DFT results

Crystal  System  Functional  Remark  Result
pristine Re(0001)  ordered monolayer of the thiol C18H38S (R-SH → RS* + ½ H2, R = octadecyl)  r2SCAN+rVV10 on rev-vdW-DF2 geometries  not checked against measurements; a small difference, which magnifies errors  ΔE_rxn per additional molecule for a coverage change from 3.81 to 4.36 nm⁻² (exothermic if negative) -4.1 eV; ΔE_rxn per additional molecule for a coverage change from 4.36 to 5.08 nm⁻² (exothermic if negative) -1.2 eV
adsorbate-free monoclinic HfO2(001) surface  ordered monolayer of the thiol C6HF5S (R-SH → RS* + H*, R = pentafluorophenyl, H* on a surface anion)  optB88-vdW on rev-vdW-DF2 geometries  not checked against measurements; the surface may rebuild to a lower form; a small difference, which magnifies errors; at one density or more, includes a rearrangement of the surface; at one density or more, the reference surface relaxed to a lower form  ΔE_rxn per additional molecule for a coverage change from 1.90 to 2.53 nm⁻² (exothermic if negative) -1.8 eV
bare RuAl(110)  ordered monolayer of the phosphonic acid C6H7O3P (R-PO(OH)2 → RPO3* + H2, R = phenyl)  r2SCAN+rVV10 on rev-vdW-DF2 geometries  not checked against measurements; r2SCAN+rVV10's magnetism here may be an artefact; a small difference, which magnifies errors; at one density or more, the molecules pull a cation off the surface, and may etch it  ΔE_rxn per additional molecule for a coverage change from 3.19 to 3.99 nm⁻² (exothermic if negative) -0.3 eV
pristine (010) surface of β-Ga2O3  ordered monolayer of the alcohol C18H38O (R-OH → RO* + H*, R = octadecyl, H* on a surface anion)  optB88-vdW on rev-vdW-DF2 geometries  not checked against measurements; the uncoated surface has a lower, rebuilt form; a small difference, which magnifies errors; at one density or more, includes a rearrangement of the surface  ΔE_rxn per additional molecule for a coverage change from 1.46 to 2.91 nm⁻² (exothermic if negative) -3.5 eV
bare monoclinic ZrO2(001)  ordered monolayer of the sulfonic acid C6H6O3S (R-SO3H → RSO3* + H*, R = phenyl, H* on a surface anion)  BEEF-vdW on rev-vdW-DF2 geometries  not checked against measurements; the surface may rebuild to a lower form; a small difference, which magnifies errors; at one density or more, includes a rearrangement of the surface  ΔE_rxn per additional molecule for a coverage change from 2.48 to 3.73 nm⁻² (exothermic if negative) -1.7 eV
clean GaN(10-10) surface  ordered monolayer of the carboxylic acid C11H5F17O2 (R-COOH → RCOO* + H*, R = 1H,1H,2H,2H-perfluorodecyl, H* on a surface anion)  optB88-vdW on rev-vdW-DF2 geometries  not checked against measurements; a small difference, which magnifies errors  ΔE_rxn per additional molecule for a coverage change from 2.03 to 2.43 nm⁻² (exothermic if negative) -4.6 eV; ΔE_rxn per additional molecule for a coverage change from 2.43 to 3.04 nm⁻² (exothermic if negative) -5.5 eV
bare WC(0001), ending in W  ordered monolayer of the carboxylic acid C19H38O2 (R-COOH → RCOO* + ½ H2, R = octadecyl)  BEEF-vdW on rev-vdW-DF2 geometries  not checked against measurements; a small difference, which magnifies errors; at one density or more, a carboxylate has bent over, and binds through its carbon too  ΔE_rxn per additional molecule for a coverage change from 3.90 to 4.55 nm⁻² (exothermic if negative) -0.8 eV; ΔE_rxn per additional molecule for a coverage change from 4.55 to 5.47 nm⁻² (exothermic if negative) -1.8 eV
pristine Ni(111)  ordered monolayer of the carboxylic acid C12H25NO2 (R-COOH → RCOO* + ½ H2, R = 11-aminoundecyl)  BEEF-vdW on rev-vdW-DF2 geometries  not checked against measurements; a small difference, which magnifies errors  ΔE_rxn per additional molecule for a coverage change from 3.85 to 4.81 nm⁻² (exothermic if negative) -1.4 eV; ΔE_rxn per additional molecule for a coverage change from 4.81 to 5.50 nm⁻² (exothermic if negative) 0.0 eV
pristine tetragonal W2N (001), isostructural with β-Mo2N  ordered monolayer of the thiol C18H38S (R-SH → RS* + ½ H2, R = octadecyl)  BEEF-vdW on rev-vdW-DF2 geometries  not checked against measurements; the uncoated surface has a lower, rebuilt form; a small difference, which magnifies errors  ΔE_rxn per additional molecule for a coverage change from 3.64 to 5.46 nm⁻² (exothermic if negative) -2.5 eV
bare rutile TiO2(110)  ordered monolayer of the phosphonic acid C12H11O3P (R-PO(OH)2 → RPO3H* + H*, R = biphenyl-4-yl, H* on a surface anion)  optB88-vdW on rev-vdW-DF2 geometries  not checked against measurements; sensitive to the slab's thickness; a small difference, which magnifies errors; at one density or more, protons moved, so the layer isn't quite the equation's product  ΔE_rxn per additional molecule for a coverage change from 2.61 to 3.49 nm⁻² (exothermic if negative) -3.0 eV
clean RuO2(110) surface  ordered monolayer of the amine C12H27N (R-NH2 → RNH2*, R = dodecyl)  rev-vdW-DF2  not checked against measurements; r2SCAN+rVV10's magnetism here may be an artefact; a small difference, which magnifies errors; at one density or more, without spin, though the layer may be magnetic  ΔE_rxn per additional molecule for a coverage change from 2.55 to 3.40 nm⁻² (exothermic if negative) -2.2 eV
bare tetragonal SrTiO3(001), SrO-ended  ordered monolayer of the thiol C8H18S (R-SH → RS* + H*, R = octyl, H* on a surface anion)  optB88-vdW on rev-vdW-DF2 geometries  not checked against measurements; a small difference, which magnifies errors; at one density or more, protons moved, so the layer isn't quite the equation's product  ΔE_rxn per additional molecule for a coverage change from 3.30 to 4.95 nm⁻² (exothermic if negative) -1.8 eV
pristine Al(111)  ordered monolayer of the thiol C12H26S (R-SH → RS* + ½ H2, R = dodecyl)  rev-vdW-DF2  not checked against measurements; a thicker slab binds a little more weakly; a small difference, which magnifies errors  ΔE_rxn per additional molecule for a coverage change from 3.63 to 4.15 nm⁻² (exothermic if negative) -2.1 eV; ΔE_rxn per additional molecule for a coverage change from 4.15 to 4.84 nm⁻² (exothermic if negative) -1.6 eV
pristine Rh(111)  ordered monolayer of the phosphonic acid C10H6F17O3P (R-PO(OH)2 → RPO3* + H2, R = 1H,1H,2H,2H-perfluorodecyl)  rev-vdW-DF2  not checked against measurements; a small difference, which magnifies errors  ΔE_rxn per additional molecule for a coverage change from 2.30 to 2.68 nm⁻² (exothermic if negative) -2.0 eV; ΔE_rxn per additional molecule for a coverage change from 2.68 to 3.22 nm⁻² (exothermic if negative) -1.7 eV
bare Cu(100)  ordered monolayer of the sulfonic acid C10H5F17O3S (R-SO3H → RSO3* + ½ H2, R = 1H,1H,2H,2H-perfluorodecyl)  r2SCAN+rVV10 on rev-vdW-DF2 geometries  not checked against measurements; a small difference, which magnifies errors  ΔE_rxn per additional molecule for a coverage change from 2.25 to 2.63 nm⁻² (exothermic if negative) -4.0 eV; ΔE_rxn per additional molecule for a coverage change from 2.63 to 3.16 nm⁻² (exothermic if negative) -2.4 eV
clean AlN(10-10) surface  ordered monolayer of the phosphonic acid C11H23O3P (R-PO(OH)2 → RPO3H* + H*, R = undec-10-enyl, H* on a surface anion)  rev-vdW-DF2  not checked against measurements; a small difference, which magnifies errors; at one density or more, protons moved, so the layer isn't quite the equation's product; at one density or more, the molecules pull a cation off the surface, and may etch it  ΔE_rxn per additional molecule for a coverage change from 3.24 to 4.32 nm⁻² (exothermic if negative) -3.7 eV